Calculated properties

monoclinic BaV3O8 (space group P2_1/m), (10-1) face, O-terminated, with V, O, 2 O and VO2 beneath, from the bulk band edges; hybrid DFT (HSE06); ionization energy: 8.2 eV
tetragonal ordered Hf0.75Ti0.25O2 (space group I-42m), (101) face, O-terminated, with Hf beneath, from the bulk band edges; hybrid DFT (HSE06); electron affinity χ: 1.9 eV